Simulation summary

| Crystal | Case | Theory | Remark | Oxygen-17 quadrupolar coupling C_Q [MHz] | EFG tensor asymmetry |
|---|---|---|---|---|---|
| amorphous indium-gallium oxide (1:1 In:Ga) | O atom (neighbours Ga at 1.86 Å (which has 4 O), Ga at 1.95 Å (6 O), In at 2.09 Å (6 O); 2.39 Å from the defect) at interstitial H (charge -1; as H on metal; nearest metals Ga at 1.5 Å, In at 2.0 Å, In at 2.8 Å, Ga at 3.1 Å and In at 3.5 Å) | r²SCAN | such values missed their lab check; a learned potential made the glass; usually not the lowest form at this charge | 5.51 | 0.22 |